Calculated properties

Compound, Space group, Method, Energy above the convex hull [meV atom⁻¹], Atomization energy per atom [eV per atom], D_calc [g/cc], Formation energy with SOC [eV per atom]
C14H8Cl2F4Hg2O2, Cc, r²SCAN+rVV10, 326, 4.78, 3.19, -0.406